First-principles data

We ran r²SCAN on PtAl2 on GaAs(001) and found that its interface energy is 1.00 J/m².
When the Hf3Si2/Si(100) interface, with interfacial Te is calculated with r²SCAN, the interface energy is 1.18 J/m².
We ran r²SCAN on the YS/AlGaN2(0001) interface and found that its interface energy is 0.45 J/m².
We ran r²SCAN on TiZn3 on GaAs(001) and found that its interface energy is 0.50 J/m².
We ran r²SCAN on the Cu3Se2/Ge(100) interface and found that its interface energy is 0.50 J/m².
We ran r²SCAN on the V2Ga5/SiGe(110) interface and found that its interface energy is 0.88 J/m².
We ran r²SCAN on the ScRu/AlGaN2(10-10) interface and found that its interface energy is -0.27 J/m².
When the Ta2Ni/O-terminated diamond(111) interface is calculated with r²SCAN, the interface energy is -4.06 J/m².
When TiNi2Ga on 4H-SiC(0001) is calculated with r²SCAN, the interface energy is 1.80 J/m².
When CuAl on SiGe(001) is calculated with r²SCAN, the interface energy is 1.03 J/m².
When the Sm/CdS(000-1) interface is calculated with r²SCAN, the interface energy is -3.73 J/m².
We ran r²SCAN on the PtBi/Si(110) interface and found that its interface energy is 0.04 J/m².
We ran r²SCAN on the HfNi2Si2/β-Ga2O3(-201) interface and found that its interface energy is -1.16 J/m².
When the ZrIr3/Si(110) interface is calculated with r²SCAN, the interface energy is -0.43 J/m².
We ran r²SCAN on the PdCu3/ZnO(10-10) interface and found that its interface energy is 1.42 J/m².
We ran r²SCAN on ScRh on AlAs(110) and found that its interface energy is 0.59 J/m².
We ran r²SCAN on the Pt5Ga3/β-Ga2O3(100) interface and found that its interface energy is 1.33 J/m².
When the HfNi2Ga/GaN(0001) interface is calculated with r²SCAN, the interface energy is 0.74 J/m².
When PdCu on c-BN(001) is calculated with r²SCAN, the interface energy is 4.60 J/m².
We ran r²SCAN on the PtSi/Si(100) interface, with interfacial Ga and found that its interface energy is 0.77 J/m².
When the WSi2/Si(111) interface, with interfacial As is calculated with r²SCAN, the interface energy is 1.59 J/m².
We ran r²SCAN on the TaIr/AlGaN2(0001) interface and found that its interface energy is 1.72 J/m².
When the Nb3In/Si(111) interface is calculated with r²SCAN, the interface energy is -0.15 J/m².
We ran r²SCAN on the Ni3Si/GaAs(110) interface and found that its interface energy is 1.10 J/m².
We ran r²SCAN on Ir2Si on Si(001), with segregated Al and found that its interface energy is -0.21 J/m².
We ran r²SCAN on HfRh on β-Ga2O3(001) and found that its interface energy is -1.99 J/m².
When the Pt3Si/diamond(110) interface is calculated with r²SCAN, the interface energy is 3.78 J/m².
When Ta5B6 on CdZnTe2(001) is calculated with r²SCAN, the interface energy is 1.36 J/m².
When the TiAl2/BAs(001) interface is calculated with r²SCAN, the interface energy is 1.18 J/m².
When Hf2Au on β-Ga2O3(100) is calculated with r²SCAN, the interface energy is -3.68 J/m².
When the Pt2Si/6H-SiC(0001) interface is calculated with r²SCAN, the interface energy is 1.47 J/m².
We ran r²SCAN on the Pt/AlN(0001) interface and found that its interface energy is 1.54 J/m².